Simulation summary

Mn2Co21B6 (space group Fm-3m), Cu substituting for Co (3-fold site), 1 in 21 | HSE06 (remark: doubtful: the cells may be in different spin or electronic states, so their differences needn't come from the stated change) | density of states within about 0.4 eV of the Fermi energy 0.250 states/eV per atom | DOS spin polarization near E_F -26.19 % | net spin magnetic moment per cell 41.67 μB
Rb2ZrBr6, (111) film, about 12 Å thick (on the ordered crystal's own axes) | HISS | E_vac − E_CBM 3.1 eV
WO3 (space group Cc) | PBEsol | ρ_calc 6.923 g/cm^3 | lattice parameter a 9.328 Å | b-axis length 5.400 Å | cell parameter along the c axis 5.423 Å | conventional unit-cell parameter β 125.5 ° [measured: WO3 (P21/c): density = 7.27 g/cm³ (X-ray density)]
InGa6P7 (space group No. 44), v_P^{×} (site 3 of 4), 28-site supercell, all Δμ = 0 relative to the elemental phases | SevenNet-l3i5 (machine-learned potential) | formation enthalpy 2.4 eV
GaAl3BAs5 (space group No. 44), (010) surface, 7.7-Å-thick slab | PBEsol | specific surface energy 0.7 J m-2
Zr2Ge, (101) slab, ca. 10 Å thick, outermost germanium exchanged for aluminum | HSE06 | calculated E_gap 0.0 eV
H2FePO5 (space group No. 15), Mn_Fe, 1 in every 4 substituted | r2SCAN (remark: not the ground state; doubtful: the cell isn't fully relaxed) | calculated widest gap in the density of states around E_F 1.408 eV | calculated ε(lowest unoccupied) − ε(highest occupied) 1.408 eV
RbFe2Te3 (space group No. 20), Rh_Fe, 1 in every 8 substituted | r2SCAN (remark: doubtful: the cells may differ in a second way, such as a distortion that only some of them made, so their differences needn't come from the stated change) | density of states within about 0.4 eV of the Fermi energy 0.403 states/eV per atom
NaLiPo (space group No. 129), Sb_Po, 1 in every 8 substituted | r2SCAN (remark: doubtful) | net spin magnetic moment per cell 0.333 μB | largest atomic spin magnetic moment 0.119 μB
IrCoCuAl, (110) slab, ca. 8 Å thick, outermost aluminum exchanged for ruthenium | r2SCAN (remark: doubtful: the cell isn't fully relaxed) | density of states within about 0.2 eV of the Fermi energy 0.738 states/eV per atom | DOS spin polarization near E_F -16.52 % | largest atomic spin magnetic moment 2.045 μB
Y3PtAl3Si2 (space group No. 189), (10-10) surface, 5.9-Å-thick slab | HSE12 (remark: doubtful: it includes the strain energy of another functional's geometry) | specific surface energy 1.3 J m-2
Sn2PtSe5S (space group No. 8) | HSE06+D3 | volume per atom 25 A^3/atom
Sr2AlNbO6 (space group No. 225), Zr_Sr, 1 in every 8 substituted | HSE06 (remark: doubtful: the result may have an error that comes from the set-up or the analysis) | mean dopant-site bond length (CN = 12) 2.673 Å
LaCo2Pt3 (space group No. 65) | HSE12s | calculated E_gap 0.0 eV
Mg4La2IrRh (space group No. 38), Li_Mg (next to 2 Ir, 5 La, 4 Mg and 1 Rh), 1 in every 12 substituted | vdW-DF-C09 (remark: doubtful: it includes the strain energy of another functional's geometry) | ΔE_sub 0.5 eV
Hf2RuRh (space group No. 123), (110) surface, 6.8-Å-thick slab | vdW-DF3-opt2 | density of states within about 0.2 eV of the Fermi energy 0.589 states/eV per atom